{"compound": "O at the Cu(111)/TiN(111) coincidence interface with N-terminated TiN", "system": "most stable site, one solute atom per 0.66 nm², matched at 4:3 surface cells, rotated by 30°, TiN strained by -2.4% and -2.4%", "method": "r²SCAN", "remark": "an idealized interface, with no sites tried inside the TiN", "distance from the O solute to the nearest Cu atom [Å]": 1.91, "O solute charge from Bader analysis [e]": -1.04, "oxygen solute atomic volume from Voronoi analysis [Å^3]": 10.4}